Computed values

Task: estimate the DFT-r2SCAN result for the CrTc–amorphous ZrO2 interface (remark: a learned potential made the glass).
Answer: vacuum WF of the gate electrode with the dielectric removed 4.201 eV and rigid work of separation 2.792 J m⁻²

Task: estimate the DFT-r2SCAN result for the Cu3Mn–amorphous HfO2 interface (remark: a learned potential made the glass).
Answer: vacuum WF of the gate electrode with the dielectric removed 4.207 eV and rigid work of separation 1.196 J m⁻²

Task: estimate the DFT-r2SCAN result for the Ni3Ru–amorphous ZrO2 interface (remark: a learned potential made the glass).
Answer: vacuum WF of the gate electrode with the dielectric removed 4.393 eV and rigid work of separation 2.073 J m⁻²

Q: What does DFT-r2SCAN give for the Hf3Pt–amorphous HfO2 interface (remark: a learned potential made the glass)?
A: The vacuum WF of the gate electrode with the dielectric removed is 3.513 eV and the rigid work of separation is 3.598 J m⁻².

Q: What does DFT-r2SCAN give for the crystalline Mo3YN4–amorphous ZrO2 interface, with 4.5 interfacial O atoms per nm² (remark: a learned potential made the glass)?
A: The vacuum WF of the gate electrode with the dielectric removed is 4.710 eV.

Task: estimate the DFT-r2SCAN result for the crystalline Zr3MoN4–amorphous ZrO2 interface, with 4.5 interfacial O atoms per nm² (remark: a learned potential made the glass).
Answer: vacuum WF of the gate electrode with the dielectric removed 5.869 eV

Q: What does DFT-r2SCAN give for the crystalline Hf3Zr–amorphous HfSiO4 interface, with 4.5 interfacial O atoms per nm² (remark: a learned potential made the glass)?
A: The vacuum WF of the gate electrode with the dielectric removed is 3.840 eV and the rigid work of separation is 2.102 J m⁻².

Q: What does DFT-r2SCAN give for the crystalline Ta3AlN4–amorphous ZrO2 interface, with 2 interfacial O atoms per nm² (remark: a learned potential made the glass)?
A: The vacuum WF of the gate electrode with the dielectric removed is 5.144 eV and the rigid work of separation is 2.751 J m⁻².

Q: What does DFT-r2SCAN give for largely disordered Cr3Tl on amorphous HfO2 with 7 O/nm² between them (remark: a learned potential made the glass)?
A: The vacuum WF of the gate electrode with the dielectric removed is 4.464 eV.

Task: estimate the DFT-r2SCAN result for the crystalline Lu3Mg–amorphous HfSiO4 interface (remark: a learned potential made the glass).
Answer: vacuum WF of the gate electrode with the dielectric removed 3.202 eV and rigid work of separation 3.355 J m⁻²

Q: What does DFT-r2SCAN give for the Mo3Zr–amorphous ZrO2 interface (remark: a learned potential made the glass)?
A: The vacuum WF of the gate electrode with the dielectric removed is 3.729 eV and the rigid work of separation is 3.336 J m⁻².

Q: What does DFT-r2SCAN give for the crystalline W3AlC4–amorphous HfO2 interface, with 7 interfacial O atoms per nm² (remark: a learned potential made the glass)?
A: The vacuum WF of the gate electrode with the dielectric removed is 5.067 eV.

Q: What does DFT-r2SCAN give for the RuZn–amorphous Al2O3 interface (remark: a learned potential made the glass)?
A: The vacuum WF of the gate electrode with the dielectric removed is 4.059 eV and the rigid work of separation is 1.001 J m⁻².

Q: What does DFT-r2SCAN give for the crystalline V3Nb–amorphous Al2O3 interface (remark: a learned potential made the glass)?
A: The vacuum WF of the gate electrode with the dielectric removed is 4.540 eV and the rigid work of separation is 3.682 J m⁻².

Q: What does DFT-r2SCAN give for largely disordered Zn3Mo on amorphous HfO2 with 7 O/nm² between them (remark: a learned potential made the glass)?
A: The vacuum WF of the gate electrode with the dielectric removed is 4.861 eV.

Task: estimate the DFT-r2SCAN result for the largely disordered Nb3La–amorphous ZrO2 interface (remark: a learned potential made the glass).
Answer: vacuum WF of the gate electrode with the dielectric removed 3.041 eV and rigid work of separation 3.823 J m⁻²

Task: estimate the DFT-r2SCAN result for the crystalline TaAlN2–amorphous Al2O3 interface, with 4.5 interfacial O atoms per nm² (remark: a learned potential made the glass).
Answer: vacuum WF of the gate electrode with the dielectric removed 5.655 eV

Q: What does DFT-r2SCAN give for the largely disordered Sr3Nb–amorphous HfO2 interface (remark: a learned potential made the glass)?
A: The vacuum WF of the gate electrode with the dielectric removed is 2.704 eV and the rigid work of separation is 3.011 J m⁻².

Task: estimate the DFT-r2SCAN result for Mn3Pt on amorphous Al2O3 (remark: a learned potential made the glass).
Answer: vacuum WF of the gate electrode with the dielectric removed 4.525 eV and rigid work of separation 1.778 J m⁻²

Q: What does DFT-r2SCAN give for the crystalline Ru3Nb–amorphous HfO2 interface, with 4.5 interfacial O atoms per nm² (remark: a learned potential made the glass)?
A: The vacuum WF of the gate electrode with the dielectric removed is 5.328 eV and the rigid work of separation is 2.589 J m⁻².

Q: What does DFT-r2SCAN give for the crystalline Zr3HfN4–amorphous Al2O3 interface (remark: a learned potential made the glass)?
A: The vacuum WF of the gate electrode with the dielectric removed is 4.313 eV and the rigid work of separation is 1.210 J m⁻².

Q: What does DFT-r2SCAN give for the Hf3La–amorphous HfSiO4 interface (remark: a learned potential made the glass)?
A: The vacuum WF of the gate electrode with the dielectric removed is 2.637 eV and the rigid work of separation is 2.598 J m⁻².

Task: estimate the DFT-r2SCAN result for the CdIr–amorphous ZrO2 interface (remark: a learned potential made the glass).
Answer: vacuum WF of the gate electrode with the dielectric removed 4.007 eV and rigid work of separation 0.823 J m⁻²

Task: estimate the DFT-r2SCAN result for the largely disordered PbW–amorphous ZrO2 interface, with 2 interfacial O atoms per nm² (remark: a learned potential made the glass).
Answer: vacuum WF of the gate electrode with the dielectric removed 4.311 eV and rigid work of separation 1.324 J m⁻²

Task: estimate the DFT-r2SCAN result for Mo3Ti on amorphous ZrO2 (remark: a learned potential made the glass).
Answer: vacuum WF of the gate electrode with the dielectric removed 3.906 eV and rigid work of separation 3.327 J m⁻²

Q: What does DFT-r2SCAN give for the Zr3Zn–amorphous HfO2 interface (remark: a learned potential made the glass)?
A: The vacuum WF of the gate electrode with the dielectric removed is 3.395 eV and the rigid work of separation is 3.330 J m⁻².

Q: What does DFT-r2SCAN give for Zr3Pt on amorphous HfO2 (remark: a learned potential made the glass)?
A: The vacuum WF of the gate electrode with the dielectric removed is 3.365 eV and the rigid work of separation is 3.558 J m⁻².

Q: What does DFT-r2SCAN give for the largely disordered AlIr–amorphous Al2O3 interface, with 7 interfacial O atoms per nm² (remark: a learned potential made the glass)?
A: The vacuum WF of the gate electrode with the dielectric removed is 5.271 eV.

Task: estimate the DFT-r2SCAN result for the crystalline Zr3TiN4–amorphous HfSiO4 interface, with 7 interfacial O atoms per nm² (remark: a learned potential made the glass).
Answer: vacuum WF of the gate electrode with the dielectric removed 4.264 eV

Task: estimate the DFT-r2SCAN result for Pb3Bi on amorphous ZrO2 (remark: a learned potential made the glass).
Answer: vacuum WF of the gate electrode with the dielectric removed 3.848 eV and rigid work of separation 0.247 J m⁻²